Simulation summary

| Compound | Space group | Case | Theory | Average nearest-neighbor distance ⟨dNN⟩ [Å] | Shortest center-to-vertex distance in the Ag coordination polyhedron [Å] | Longest Ag bond length in the first coordination shell [Å] |
|---|---|---|---|---|---|---|
| rock-salt AgCl | Fm-3m | (001) in-plane biaxial strain of +2%, no out-of-plane cell relaxation | LDA | 2.679 | 2.679 | 2.733 |